DFT results

Within DFT-LDA, Cd$_2$AlNO$_2$ (space group Cmc2$_1$, No. 36) (remark: doubtful: it includes the strain energy of another functional's geometry) is found to have a ΔH$_f$ of -1.47 eV/atom.
V$_4$Mo (space group R$\bar{3}$m, No. 166) was studied in HSE06 hybrid DFT, where its ΔH$_f$ equals -0.07 eV/atom.
Within GGA-PBEsol, LaY3C8 (space group Immm) is found to have a ΔH$_f$ of -0.18 eV/atom.
Within r2SCAN meta-GGA, Ge3Pb11 (space group R3m) is found to have a ΔH$_f$ of 0.22 eV/atom.